r2SCAN run on ordered In0.2Ga0.6Al0.2Sb (space group Cm, monoclinic), uniaxially strained by +1.5% along [1-100] finished: calculated lowest direct band-gap energy E_dir = 0.151 eV
PBEsol run on ScZrNO2 (space group Imma) finished: calculated lowest direct band-gap energy E_dir = 0.256 eV
PBEsol run on Pb3CdSnTe5 (space group R3m), +0.8% biaxial strain in the (0001) plane finished: calculated lowest direct band-gap energy E_dir = 0.466 eV
PBE0 run on Cu1 Mg2 Sc1 Se4 (space group I-4, tetragonal), at 6 gigapascals finished: calculated lowest direct band-gap energy E_dir = 4.068 eV